Calculated properties

[r²SCAN] (100) Ir3Rh3V2 surface (Amm2, no. 38), terminated by VRh2Ir over VRhIr2: E_vac − EF = 5.14 eV
[r²SCAN] ScAuAl (P-62c), (0001) surface, ending in Au over 3 Al: E_vac − EF = 4.29 eV
[r²SCAN] Fe3CoB4 (Pm), (100) surface, ending in half a plane of CoB over FeB: E_vac − EF = 4.98 eV
[r²SCAN] (110) In11La5Ni6 surface (Cmmm, no. 65), terminated by In over La and Ni: E_vac − EF = 3.37 eV
[r²SCAN] Ru6ZnSi5 (Immm), (011) surface, ending in Ru over Si and Ru: E_vac − EF = 4.15 eV
[r²SCAN] (010) GeSc surface (Cmcm, no. 63), terminated by Sc over Ge: E_vac − EF = 2.78 eV
[r²SCAN] LiRhGa2 (Fm-3m), (111) surface, ending in half a plane of Li over Ga: E_vac − EF = 3.56 eV
[r²SCAN] Sc3AuGa5 (P-62m), (11-21) surface, ending in 2 Ga over 2 Sc: E_vac − EF = 4.24 eV
[r²SCAN] (101) CaInZn2 surface (Pmma, no. 51), terminated by Zn over In: E_vac − EF = 4.08 eV
[r²SCAN] Gd2RuB6 (Pbam), (010) surface, ending in B over GdB: E_vac − EF = 3.38 eV
[r²SCAN] BaMgSi (P4/nmm), (100) surface, ending in BaMgSi over BaMgSi: E_vac − EF = 2.64 eV
[r²SCAN] (100) Al2La5Ru3 surface (I213, no. 199), terminated by 2 La over Ru: E_vac − EF = 2.72 eV
[r²SCAN] (001) OSiTi3 surface (Cmcm, no. 63), terminated by Ti over O: E_vac − EF = 3.57 eV
[r²SCAN] Ca2Cu3Si (Cm), (20-1) surface, ending in Ca over Si: E_vac − EF = 2.75 eV
[r²SCAN] (10-10) AsPtSr surface (P63/mmc, no. 194), terminated by half a plane of Sr over PtAs: E_vac − EF = 2.44 eV
[r²SCAN] (100) GeSn3 surface (P-4m2, no. 115), terminated by 2 Sn over SnGe: E_vac − EF = 4.42 eV
[r²SCAN] AgAuZn2 (Fm-3m), (110) surface, ending in AgAuZn2 over AgAuZn2: E_vac − EF = 4.72 eV
[r²SCAN] (101) Cu2GeS2Se surface (Imm2, no. 44), terminated by SeS2 over Ge: E_vac − EF = 6.12 eV
[r²SCAN] (100) Ag8In surface (I4/mmm, no. 139), terminated by Ag2In over 3 Ag: E_vac − EF = 4.17 eV
[r²SCAN] (0001) BiGeO6Rh surface (P-31c, no. 163), terminated by half a plane of Bi over 3 O: E_vac − EF = 4.93 eV
[r2SCAN+rVV10] (101) CdHg4Se4Te surface (I-4m2, no. 119), terminated by Hg over Se and Hg: E_vac − EF = 4.58 eV
[r²SCAN] (10-10) AgIn3Rh2Y3 surface (P-62m, no. 189), terminated by YAgIn over In: E_vac − EF = 3.81 eV
[r²SCAN] FeTi4S8 (C2/m), (001) surface, ending in 2 S over FeTi2: E_vac − EF = 5.07 eV
[r²SCAN] (100) NiP5Ti2 surface (Pnma, no. 62), terminated by P over P: E_vac − EF = 4.80 eV
[r2SCAN+rVV10] (0001) Bi2Tl surface (P6/mmm, no. 191), terminated by 2 Bi over Tl: E_vac − EF = 3.92 eV
[r²SCAN] (103) Al8Au4SiSr surface (P4mm, no. 99), terminated by half a plane of Al over Al and Au: E_vac − EF = 3.91 eV
[r²SCAN] (11-1) Au2MgO4Pt surface (P2/m, no. 10), terminated by 2 O over MgPtAu2: E_vac − EF = 5.52 eV
[r²SCAN] Ni2VAl (Fm-3m), (111) surface, ending in half a plane of Al over Ni: E_vac − EF = 4.56 eV
[r²SCAN] (100) Hf2NbSi2 surface (P4/mbm, no. 127), terminated by Si over Hf: E_vac − EF = 4.22 eV
[r²SCAN] YCo3B2 (P6/mmm), (11-20) surface, ending in YCoB2 over 2 Co: E_vac − EF = 3.15 eV
[r²SCAN] (010) Al3Zr2 surface (Fdd2, no. 43), terminated by Al over Zr: E_vac − EF = 4.24 eV
[r²SCAN] TlMo6O17 (P-3m1), (10-11) surface, ending in TlO2 over Mo: E_vac − EF = 5.15 eV